Relaxed structures from a DFT study of these cases:
- Sn on Ga's site with added H near the interface of amorphous Al2O3 on β-Ga2O3(-201)
- Sn on Ga's site near the interface of amorphous Al2O3 on β-Ga2O3(-201)

They can include metastable forms and reference structures, such as a clean host or a free molecule. Learned potentials proposed many of the starting structures, and made any amorphous part.

A periodic cell (Al48Ga59HO162Sn, charge +2), relaxed in r2SCAN:
271
Lattice="10.5862 0 0 0.3246 10.5813 0 0 0 25.3893" pbc="T T T"
Al 0.456 9.93 0.029
Ga 5.968 8.676 0.128
Ga 3.681 6.65 0.209
Ga 9.882 2.248 0.347
Ga 7.83 0.136 0.422
Ga 1.692 4.226 0.446
O 3.379 4.849 0.824
O 5.448 6.937 0.79
O 7.602 9.071 1.044
O 0.987 2.665 1.097
O 0.397 5.506 1.076
O 4.764 9.941 1.107
O 9.591 0.462 1.187
O 3.884 1.903 1.238
O 6.215 4.009 1.154
O 8.389 6.127 1.165
O 6.654 1.422 1.267
O 2.617 7.679 1.286
O 10.491 8.482 1.31
O 1.851 10.421 1.316
O 8.831 3.376 1.42
Ga 6.468 5.875 2.007
Ga 4.35 3.752 2.077
Ga 2.088 1.59 2.226
Ga 1.046 7.171 2.231
Ga 8.699 8.013 2.176
Ga 3.22 9.265 2.154
Ga 5.081 0.781 2.404
Ga 7.281 2.889 2.469
Ga 9.398 4.934 2.469
Ga 10.853 10.101 2.626
O 4.955 5.295 3.127
O 2.781 3.194 3.172
O 7.136 7.345 3.158
O 3.33 0.373 3.294
O 5.519 2.515 3.328
O 9.91 6.702 3.255
O 7.684 4.625 3.355
O 2.076 6.026 3.441
O 4.29 8.186 3.427
O 1.502 8.818 3.402
O 0.645 1.06 3.5
O 9.275 9.429 3.463
O 6.459 10.253 3.518
O 8.331 1.765 3.609
O 10.531 3.929 3.586
Ga 3.797 6.485 3.932
Ga 6 8.524 3.99
Ga 7.808 0.091 4.131
Ga 10.023 2.255 4.13
Ga 1.675 4.344 4.058
Ga 3.22 0.509 5.137
Ga 9.782 6.869 5.111
Ga 5.406 2.638 5.173
Ga 7.591 4.758 5.191
Ga 1.409 8.942 5.228
O 4.911 0.96 5.733
O 7.091 3.084 5.769
O 9.286 5.207 5.751
O 0.863 7.28 5.764
O 3.08 9.434 5.775
O 4.256 3.829 5.939
O 1.518 4.472 5.939
O 6.437 5.951 5.933
O 3.686 6.598 5.861
O 5.889 8.7 5.888
O 7.718 0.25 5.983
O 2.098 1.701 5.973
O 9.903 2.382 5.992
O 8.644 8.038 5.951
O 10.83 10.151 5.991
Ga 4.888 5.371 6.911
Ga 1.935 6.221 6.93
Ga 7.078 7.479 6.924
Ga 4.131 8.333 6.916
Ga 6.291 10.467 6.941
Ga 0.533 1.129 6.959
Ga 8.142 2.017 6.985
Ga 2.715 3.24 6.951
Ga 10.327 4.127 6.973
Ga 9.258 9.581 6.952
O 9.353 0.771 7.996
O 6.596 1.419 8.004
O 0.952 2.88 8.011
O 8.778 3.549 8.024
O 3.142 5.012 7.969
O 0.397 5.638 8.02
O 5.306 7.11 7.961
O 2.562 7.758 7.978
O 7.496 9.219 7.976
O 4.764 9.866 7.977
O 1.562 0.085 8.235
O 3.75 2.205 8.223
O 5.913 4.328 8.223
O 8.091 6.421 8.208
O 10.279 8.54 8.237
Ga 3.286 0.497 8.694
Ga 5.455 2.631 8.743
Ga 9.796 6.839 8.706
Ga 1.407 8.969 8.71
Ga 7.615 4.745 8.767
Ga 9.216 0.925 9.825
Ga 3.033 5.135 9.805
Ga 5.212 7.247 9.808
Ga 7.376 9.366 9.816
Ga 0.836 3 9.855
O 2.519 3.484 10.441
O 6.892 7.694 10.424
O 9.057 9.835 10.436
O 0.315 1.32 10.479
O 4.695 5.598 10.462
O 5.917 0.006 10.587
O 3.177 0.632 10.575
O 8.079 2.119 10.626
O 5.352 2.771 10.622
O 9.69 6.968 10.599
O 4.048 8.446 10.586
O 1.264 9.116 10.612
O 10.276 4.188 10.674
O 7.531 4.885 10.652
O 1.91 6.28 10.733
Ga 10.083 8.686 11.523
Ga 1.458 0.262 11.57
Ga 6.545 1.517 11.64
Ga 3.605 2.356 11.562
Ga 5.81 4.508 11.614
Ga 0.264 5.756 11.62
Ga 2.495 7.904 11.586
Ga 4.716 9.983 11.578
Ga 8.717 3.618 11.678
Ga 7.92 6.624 11.673
O 2.043 1.812 12.584
O 4.246 3.888 12.636
O 2.921 9.637 12.618
O 4.777 1.18 12.674
O 6.979 3.298 12.726
O 6.369 6.048 12.693
O 0.715 7.501 12.689
O 8.589 8.149 12.674
O 7.595 0.438 12.835
O 9.764 2.477 12.843
O 9.153 5.412 12.751
O 5.77 8.947 12.792
O 3.556 6.982 12.939
O 10.741 10.001 12.929
O 1.241 4.674 12.961
Ga 9.272 0.824 13.442
Ga 0.85 2.885 13.437
Ga 5.299 7.328 13.446
Ga 7.437 9.36 13.438
Sn 3.075 5.18 13.46
Al 0.454 8.483 14.171
H 0.638 5.504 14.272
Al 2.882 9.858 14.397
Al 4.678 1.271 14.481
Al 6.88 3.416 14.533
Al 9.061 5.537 14.566
O 4.532 10.194 14.882
O 1.427 0.429 15.016
O 6.288 1.8 14.982
O 8.528 3.917 15.048
O 2.042 8.419 15.021
O 0.181 5.843 15.074
O 9.063 1.045 15.248
O 5.639 4.574 15.206
O 3.549 2.393 15.332
O 0.76 3.012 15.26
O 7.981 6.723 15.303
O 5.32 7.403 15.288
O 7.253 9.512 15.274
O 2.914 5.141 15.379
O 9.879 8.898 15.422
Al 1.877 1.786 16.026
Al 6.406 6.12 15.966
Al 7.225 0.751 16.175
Al 9.604 2.794 16.236
Al 4.098 3.908 16.18
Al 5.534 9.094 16.15
Al 8.398 8.282 16.427
Al 10.28 10.434 16.396
Al 1.322 5.166 16.567
Al 2.228 8.378 16.838
O 7.918 2.348 17.038
O 5.596 0.157 17.057
O 0.074 1.43 17.151
O 10.432 4.213 17.234
O 3.866 9.088 17.166
O 1.458 6.836 17.308
O 6.699 8.084 17.332
O 8.641 10.283 17.305
O 6.933 5.268 17.399
O 0.986 9.544 17.42
O 2.621 4.162 17.46
O 2.597 1.091 17.551
O 5.078 3.552 17.704
O 9.285 7.208 17.688
Al 4.05 0.14 17.926
Al 6.957 3.43 18.135
Al 1.077 0.489 18.306
Al 8.209 5.951 18.39
Al 0.32 7.426 18.722
Al 3.779 4.118 18.774
Al 7.732 0.53 18.92
Al 10.174 4.094 18.974
O 8.425 4.259 19.026
Al 6.582 8.26 19.13
O 6.589 1.913 19.17
O 10.673 5.748 19.563
O 2.044 7.886 19.633
O 4.337 0.441 19.665
O 4.138 5.574 19.667
O 7.457 6.81 19.73
O 4.866 8.354 19.679
O 7.497 9.615 19.742
O 9.118 0.683 19.919
O 0.447 2.856 19.866
O 10.262 8.591 19.922
O 1.148 0.163 19.96
O 3.451 2.924 20.017
Al 3.563 7.184 20.123
Al 5.177 2.062 20.293
Al 1.91 3.059 20.849
Al 4.386 9.713 20.806
Al 10.511 1.257 20.931
Al 1.201 9.093 20.871
Al 9.034 9.585 20.904
O 5.779 3.72 20.953
Al 5.005 5.304 21.347
Al 0.306 5.823 21.323
Al 7.966 6.487 21.411
O 1.641 4.655 21.678
O 9.225 5.228 21.837
O 4.071 6.869 21.798
O 2.892 9.415 21.77
O 8.632 8.02 21.94
O 10.585 10.223 21.935
O 5.38 1.467 21.977
O 1.55 1.804 21.968
O 0.884 7.329 22.008
O 6.387 6.232 22.082
O 5.529 9.307 22.078
O 9.483 2.199 22.244
O 8.128 10.543 22.326
Al 6.143 0.059 22.752
Al 5.59 3.132 22.764
O 4.272 4.405 22.766
Al 5.468 7.638 22.835
Al 8.88 3.725 22.903
Al 9.241 0.641 23.232
Al 2.632 4.75 23.18
O 7.18 3.692 23.483
Al 3.09 9.397 23.564
Al 1.728 1.705 23.692
Al 0.968 7.363 23.745
Al 8.615 8.276 23.693
O 6.904 7.955 23.997
O 3.046 0.518 24.105
O 2.052 3.393 24.157
O 2.18 6.123 24.221
O 9.856 7.028 24.247
O 4.255 8.145 24.193
O 1.515 8.944 24.269
O 0.226 1.018 24.369
O 5.26 2.411 24.408
O 9.746 4.131 24.412
O 9.399 9.719 24.413
O 6.187 10.489 24.505
O 8.253 1.664 24.682
Al 4.48 0.963 25.141
Al 6.812 2.869 25.137
Al 9.579 5.642 25.298

A periodic cell (Al48Ga59HO162Sn, charge +2), relaxed in r2SCAN:
271
Lattice="10.5862 0 0 0.3246 10.5813 0 0 0 25.3893" pbc="T T T"
Al 0.467 9.91 0.037
Ga 5.981 8.666 0.147
Ga 3.69 6.64 0.226
Ga 7.827 0.131 0.435
Ga 9.887 2.227 0.371
Ga 1.697 4.215 0.466
O 3.388 4.841 0.812
O 5.46 6.924 0.782
O 7.617 9.058 1.041
O 0.992 2.647 1.089
O 0.415 5.503 1.067
O 8.407 6.124 1.148
O 4.772 9.94 1.104
O 9.594 0.45 1.182
O 3.889 1.897 1.246
O 6.209 4.008 1.167
O 6.66 1.423 1.266
O 2.617 7.681 1.272
O 10.498 8.473 1.297
O 1.856 10.412 1.308
O 8.804 3.371 1.388
Ga 6.463 5.864 2.021
Ga 4.349 3.746 2.087
Ga 2.09 1.581 2.235
Ga 1.05 7.168 2.233
Ga 8.704 8 2.183
Ga 3.22 9.258 2.164
Ga 5.076 0.775 2.427
Ga 7.276 2.881 2.489
Ga 9.387 4.931 2.463
Ga 10.855 10.093 2.63
O 4.947 5.29 3.126
O 7.133 7.335 3.15
O 2.77 3.197 3.154
O 9.907 6.695 3.247
O 3.327 0.362 3.296
O 5.516 2.502 3.335
O 7.679 4.619 3.352
O 2.08 6.016 3.417
O 4.297 8.17 3.411
O 1.504 8.812 3.395
O 0.642 1.056 3.485
O 9.275 9.421 3.45
O 6.466 10.234 3.507
O 8.338 1.746 3.593
O 10.526 3.911 3.554
Ga 3.792 6.478 3.944
Ga 5.999 8.51 4.003
Ga 7.809 0.077 4.141
Ga 10.022 2.246 4.137
Ga 1.663 4.344 4.054
Ga 3.209 0.493 5.149
Ga 9.764 6.863 5.113
Ga 5.399 2.617 5.188
Ga 7.578 4.745 5.199
Ga 1.394 8.933 5.231
O 4.906 0.933 5.725
O 9.28 5.191 5.727
O 0.856 7.262 5.734
O 7.09 3.062 5.755
O 3.075 9.409 5.755
O 2.076 1.697 5.941
O 4.24 3.815 5.919
O 1.504 4.47 5.921
O 6.417 5.94 5.92
O 3.673 6.583 5.855
O 8.613 8.034 5.924
O 5.87 8.684 5.89
O 7.701 0.236 5.983
O 9.887 2.372 5.987
O 10.806 10.149 5.958
Ga 2.696 3.225 6.935
Ga 4.871 5.355 6.904
Ga 1.911 6.213 6.931
Ga 7.06 7.466 6.928
Ga 4.11 8.319 6.927
Ga 9.242 9.569 6.949
Ga 0.515 1.119 6.952
Ga 8.131 1.998 6.999
Ga 10.31 4.125 6.972
Ga 6.273 10.445 6.959
O 3.13 4.986 7.949
O 9.339 0.749 7.993
O 6.578 1.401 7.997
O 0.943 2.887 7.98
O 8.758 3.542 8.01
O 0.375 5.639 8.009
O 5.281 7.088 7.966
O 2.54 7.744 7.961
O 7.477 9.196 7.977
O 4.736 9.851 7.979
O 1.553 0.066 8.186
O 3.733 2.178 8.198
O 5.896 4.301 8.203
O 8.074 6.399 8.182
O 10.27 8.511 8.183
Ga 3.257 0.482 8.711
Ga 5.432 2.607 8.736
Ga 9.768 6.835 8.727
Ga 1.383 8.96 8.699
Ga 7.592 4.732 8.762
Ga 9.227 0.856 9.844
Ga 0.805 3.026 9.825
Ga 3.06 5.056 9.783
Ga 5.18 7.217 9.821
Ga 7.387 9.319 9.834
O 0.321 1.352 10.417
O 2.513 3.417 10.425
O 6.859 7.657 10.426
O 9.066 9.765 10.438
O 4.708 5.543 10.454
O 3.147 0.592 10.584
O 8.082 2.067 10.631
O 5.335 2.713 10.61
O 10.24 4.21 10.631
O 7.499 4.853 10.641
O 9.628 6.951 10.586
O 1.283 9.108 10.553
O 6.215 10.517 10.599
O 4.021 8.374 10.652
O 2.007 6.157 10.8
Ga 1.36 0.237 11.574
Ga 6.525 1.465 11.602
Ga 3.579 2.285 11.562
Ga 8.706 3.615 11.635
Ga 5.8 4.464 11.613
Ga 0.232 5.798 11.627
Ga 2.396 7.891 11.604
Ga 4.664 9.931 11.598
Ga 7.906 6.612 11.669
Ga 10.117 8.678 11.7
O 2.033 1.753 12.641
O 4.224 3.838 12.612
O 0.742 7.444 12.558
O 2.874 9.613 12.642
O 10.736 10.253 12.638
O 4.748 1.114 12.678
O 6.957 3.264 12.699
O 9.1 5.401 12.747
O 6.329 6.023 12.697
O 8.539 8.131 12.685
O 7.532 0.425 12.853
O 9.698 2.534 12.885
O 1.133 4.603 12.883
O 5.713 8.927 12.859
O 3.483 7 13.103
Sn 2.948 5.138 13.241
Ga 9.23 0.837 13.368
Ga 0.816 2.872 13.366
Ga 7.405 9.335 13.425
Ga 5.277 7.288 13.478
Al 2.707 9.779 14.398
Al 4.657 1.161 14.474
Al 6.88 3.357 14.484
Al 9.112 5.527 14.546
H 2.664 7.529 14.497
O 4.376 10.126 14.948
O 6.269 1.748 14.952
O 2.151 8.18 15.034
O 8.522 3.894 15.051
O 1.243 0.275 15.158
O 9.061 0.999 15.214
O 0.865 3.025 15.245
O 5.642 4.502 15.176
O 2.868 4.98 15.198
O 10.759 5.866 15.226
O 3.533 2.275 15.331
O 7.97 6.676 15.32
O 5.304 7.371 15.346
O 7.243 9.491 15.281
Al 0.597 7.513 15.677
O 9.955 8.758 15.668
Al 6.392 6.034 15.896
Al 1.885 1.691 16.01
Al 7.219 0.704 16.142
Al 4.09 3.847 16.072
Al 9.48 2.729 16.237
Al 1.24 4.623 16.183
Al 5.469 9.085 16.208
Al 10.425 10.433 16.316
Al 8.31 8.336 16.449
O 5.578 0.2 17.022
O 7.852 2.31 17.021
O 10.612 1.498 17.123
O 10.369 4.107 17.192
O 1.242 7.193 17.332
O 8.645 10.289 17.297
O 2.586 4.174 17.375
O 6.79 5.241 17.412
O 6.676 8.153 17.386
O 3.919 9.171 17.383
O 2.572 1.19 17.608
O 1.051 9.739 17.556
O 5.018 3.474 17.658
O 9.124 7.138 17.71
Al 2.328 8.556 17.814
Al 4.075 0.28 17.949
Al 6.882 3.382 18.1
Al 0.997 0.725 18.401
Al 8.047 5.891 18.399
Al 3.738 4.118 18.707
Al 10.593 7.344 18.699
Al 7.781 0.541 18.889
Al 10.152 4.071 18.928
O 8.392 4.232 18.986
O 6.596 1.9 19.18
Al 6.626 8.294 19.164
O 10.675 5.725 19.549
O 2.298 8.056 19.547
O 4.359 0.47 19.698
O 4.142 5.559 19.652
O 0.485 2.832 19.802
O 7.444 6.803 19.764
O 4.96 8.354 19.772
O 7.567 9.631 19.758
O 9.181 0.7 19.89
O 10.331 8.575 19.916
O 1.191 0.205 20.009
O 3.46 2.95 19.998
Al 3.691 7.179 20.176
Al 5.198 2.076 20.316
Al 1.928 3.062 20.841
Al 4.421 9.738 20.836
Al 1.244 9.144 20.891
Al 9.056 9.603 20.922
Al 10.527 1.266 20.979
O 5.814 3.709 20.971
Al 0.316 5.811 21.32
Al 5.027 5.268 21.37
Al 7.972 6.484 21.439
O 1.644 4.649 21.671
O 9.237 5.225 21.827
O 4.093 6.831 21.838
O 2.92 9.419 21.792
O 0.951 7.333 21.944
O 8.661 8.021 21.936
O 10.596 10.214 21.934
O 5.394 1.463 21.995
O 1.549 1.832 21.984
O 6.399 6.214 22.112
O 5.55 9.312 22.114
O 9.491 2.2 22.245
O 8.15 10.558 22.322
Al 6.168 0.063 22.776
Al 5.609 3.116 22.797
O 4.271 4.365 22.762
Al 8.89 3.724 22.918
Al 5.494 7.634 22.866
Al 2.639 4.738 23.187
Al 9.244 0.648 23.265
O 7.195 3.692 23.5
Al 3.119 9.405 23.591
Al 1.742 1.708 23.713
Al 1.005 7.367 23.705
Al 8.64 8.268 23.701
O 6.933 7.947 24.005
O 3.069 0.527 24.112
O 2.056 3.395 24.167
O 2.204 6.132 24.192
O 9.896 7.019 24.207
O 4.278 8.148 24.203
O 1.529 8.946 24.249
O 0.237 1.008 24.364
O 5.287 2.402 24.429
O 9.769 4.144 24.399
O 9.416 9.71 24.408
O 6.22 10.484 24.523
O 8.268 1.651 24.676
Al 4.505 0.956 25.167
Al 6.837 2.871 25.173
Al 9.608 5.65 25.291

A periodic cell (Al48Ga59HO162Sn, charge +1, net moment 1 μB), relaxed in r2SCAN:
271
Lattice="10.5862 0 0 0.3246 10.5813 0 0 0 25.3893" pbc="T T T"
Al 0.454 9.92 0.036
Ga 5.967 8.678 0.137
Ga 3.679 6.65 0.218
Ga 7.818 0.139 0.434
Ga 9.875 2.238 0.368
Ga 1.691 4.224 0.469
O 3.382 4.851 0.809
O 5.451 6.931 0.772
O 7.606 9.064 1.033
O 0.986 2.652 1.085
O 0.407 5.512 1.063
O 8.399 6.131 1.144
O 4.764 9.949 1.102
O 9.582 0.457 1.185
O 3.883 1.907 1.241
O 6.204 4.014 1.158
O 6.647 1.43 1.261
O 2.608 7.691 1.266
O 10.491 8.48 1.293
O 1.847 10.42 1.306
O 8.803 3.377 1.396
Ga 6.458 5.872 2.012
Ga 4.344 3.753 2.082
Ga 2.083 1.588 2.234
Ga 1.045 7.176 2.233
Ga 8.697 8.008 2.177
Ga 3.214 9.265 2.162
Ga 5.071 0.782 2.424
Ga 7.271 2.888 2.484
Ga 9.382 4.938 2.464
Ga 10.849 10.099 2.63
O 2.765 3.205 3.145
O 4.944 5.297 3.115
O 7.127 7.342 3.139
O 9.904 6.701 3.243
O 3.323 0.371 3.29
O 5.512 2.511 3.329
O 7.673 4.625 3.346
O 2.082 6.018 3.405
O 4.297 8.173 3.397
O 1.501 8.817 3.391
O 9.268 9.426 3.443
O 0.635 1.064 3.479
O 10.527 3.915 3.545
O 6.466 10.238 3.496
O 8.334 1.749 3.585
Ga 3.792 6.483 3.941
Ga 5.997 8.516 3.999
Ga 7.805 0.082 4.14
Ga 10.016 2.253 4.133
Ga 1.663 4.35 4.053
Ga 3.216 0.502 5.147
Ga 9.772 6.86 5.115
Ga 5.404 2.622 5.187
Ga 7.578 4.748 5.196
Ga 1.404 8.931 5.233
O 4.919 0.933 5.706
O 7.1 3.06 5.743
O 9.284 5.184 5.709
O 0.87 7.255 5.718
O 3.091 9.411 5.731
O 3.684 6.588 5.842
O 2.079 1.706 5.927
O 4.245 3.823 5.905
O 1.508 4.472 5.913
O 6.421 5.946 5.911
O 8.621 8.035 5.915
O 5.882 8.687 5.881
O 10.813 10.147 5.949
O 7.711 0.234 5.979
O 9.889 2.37 5.98
Ga 0.525 1.119 6.949
Ga 2.701 3.235 6.934
Ga 4.873 5.361 6.905
Ga 1.918 6.213 6.937
Ga 7.072 7.465 6.929
Ga 4.122 8.326 6.918
Ga 8.139 1.998 6.999
Ga 10.312 4.124 6.967
Ga 9.255 9.563 6.952
Ga 6.284 10.448 6.956
O 3.14 4.991 7.942
O 2.549 7.761 7.924
O 9.35 0.743 7.985
O 6.585 1.406 7.982
O 0.946 2.885 7.968
O 8.763 3.543 8.004
O 0.369 5.636 7.981
O 5.297 7.096 7.954
O 7.491 9.194 7.97
O 4.744 9.86 7.96
O 1.569 0.059 8.165
O 3.749 2.172 8.164
O 5.913 4.302 8.182
O 8.095 6.396 8.173
O 10.288 8.498 8.178
Ga 3.266 0.486 8.71
Ga 5.437 2.614 8.725
Ga 1.4 8.955 8.707
Ga 7.601 4.736 8.766
Ga 9.789 6.826 8.752
Ga 9.258 0.842 9.841
Ga 0.828 3.024 9.821
Ga 3.044 5.088 9.801
Ga 5.2 7.217 9.816
Ga 7.412 9.299 9.832
O 0.35 1.344 10.397
O 2.536 3.42 10.381
O 4.713 5.548 10.43
O 6.883 7.64 10.419
O 9.091 9.751 10.429
O 1.303 9.129 10.549
O 3.17 0.61 10.572
O 8.123 2.057 10.625
O 5.366 2.701 10.585
O 7.517 4.842 10.64
O 1.902 6.274 10.568
O 9.633 6.933 10.601
O 4.037 8.392 10.61
O 6.243 10.503 10.582
O 10.287 4.205 10.66
Ga 1.383 0.245 11.578
Ga 6.551 1.457 11.573
Ga 3.587 2.312 11.563
Ga 8.737 3.615 11.638
Ga 5.789 4.464 11.612
Ga 0.317 5.796 11.641
Ga 2.415 7.857 11.56
Ga 4.679 9.929 11.586
Ga 7.938 6.595 11.679
Ga 10.139 8.671 11.7
O 0.764 7.455 12.542
O 4.78 1.077 12.646
O 2.043 1.768 12.633
O 4.254 3.804 12.581
O 2.9 9.636 12.624
O 10.753 10.254 12.632
O 6.991 3.236 12.666
O 6.352 6.012 12.69
O 8.561 8.123 12.692
O 7.56 0.421 12.847
O 9.145 5.385 12.765
O 5.731 8.904 12.846
O 9.757 2.543 12.885
O 1.317 4.661 12.885
O 3.458 7.023 13.035
Ga 0.873 2.957 13.35
Ga 9.263 0.849 13.359
Ga 7.418 9.325 13.411
Ga 5.254 7.261 13.461
Sn 3.116 5.093 13.63
H 2.585 7.563 14.283
Al 4.697 1.093 14.421
Al 6.93 3.313 14.433
Al 2.718 9.758 14.375
Al 9.15 5.49 14.566
O 6.281 1.725 14.939
O 4.396 10.082 14.935
O 8.538 3.842 14.999
O 2.154 8.155 14.966
O 1.261 0.255 15.148
O 9.055 0.987 15.212
O 5.744 4.454 15.193
O 0.217 5.857 15.239
O 3.59 2.219 15.274
O 0.925 3.035 15.258
O 5.332 7.321 15.345
O 7.248 9.467 15.277
O 8.005 6.629 15.365
Al 0.62 7.515 15.659
O 9.967 8.757 15.674
O 2.901 4.826 15.776
Al 1.921 1.677 15.94
Al 4.298 3.714 16.011
Al 6.434 6.007 15.967
Al 7.218 0.674 16.136
Al 9.433 2.698 16.217
Al 5.469 9.051 16.197
Al 1.158 4.605 16.348
Al 10.425 10.434 16.33
Al 8.323 8.311 16.448
O 5.588 0.185 17.02
O 7.835 2.275 17.034
O 10.581 1.518 17.123
O 10.136 4.141 17.077
O 1.234 7.26 17.332
O 8.635 10.268 17.3
O 6.662 8.105 17.372
O 3.912 9.192 17.376
O 6.862 5.144 17.482
O 2.576 1.245 17.574
O 1.061 9.793 17.569
O 4.695 3.549 17.686
O 9.13 7.158 17.724
Al 2.321 8.598 17.825
Al 4.073 0.303 17.923
O 1.803 4.324 18.074
Al 7.109 3.389 18.231
Al 1.001 0.796 18.399
Al 8.17 5.831 18.443
Al 3.448 4.187 18.746
Al 10.598 7.405 18.707
Al 10.463 4.117 18.811
Al 7.736 0.523 18.88
O 8.567 4.198 19.05
O 6.567 1.931 19.177
Al 6.615 8.247 19.153
O 10.623 5.811 19.569
O 2.274 8.103 19.556
O 4.337 0.492 19.674
O 4.059 5.58 19.684
O 7.524 9.612 19.746
O 0.459 2.768 19.833
O 7.453 6.768 19.753
O 4.945 8.348 19.771
O 9.108 0.695 19.915
O 10.311 8.625 19.922
O 1.159 0.233 20.002
O 3.425 2.971 20.058
Al 3.646 7.205 20.197
Al 5.14 2.136 20.294
Al 4.415 9.756 20.814
Al 1.888 3.043 20.877
Al 1.223 9.191 20.886
Al 9.026 9.619 20.918
Al 10.474 1.289 20.963
O 5.808 3.742 20.968
Al 0.275 5.832 21.326
Al 4.987 5.287 21.352
Al 7.95 6.486 21.44
O 1.591 4.649 21.681
O 2.91 9.447 21.781
O 9.21 5.249 21.866
O 4.062 6.859 21.857
O 0.932 7.347 21.947
O 8.639 8.029 21.928
O 10.572 10.235 21.938
O 5.372 1.49 21.972
O 1.517 1.82 22.016
O 6.365 6.238 22.095
O 5.528 9.334 22.108
O 9.458 2.21 22.254
O 8.124 10.56 22.33
Al 6.141 0.092 22.765
Al 5.593 3.139 22.783
O 4.246 4.382 22.753
Al 8.872 3.739 22.918
Al 5.473 7.653 22.858
Al 2.612 4.752 23.179
Al 9.227 0.658 23.262
O 7.176 3.708 23.502
Al 3.107 9.423 23.58
Al 1.724 1.718 23.733
Al 0.991 7.382 23.702
Al 8.623 8.282 23.691
O 6.916 7.957 23.997
O 3.053 0.538 24.121
O 2.044 3.409 24.171
O 2.189 6.145 24.192
O 9.882 7.034 24.209
O 4.265 8.17 24.204
O 1.517 8.961 24.244
O 0.217 1.018 24.376
O 5.269 2.412 24.416
O 9.752 4.146 24.407
O 9.402 9.72 24.408
O 6.2 10.497 24.513
O 8.25 1.661 24.679
Al 4.493 0.966 25.164
Al 6.818 2.877 25.162
Al 9.6 5.659 25.287
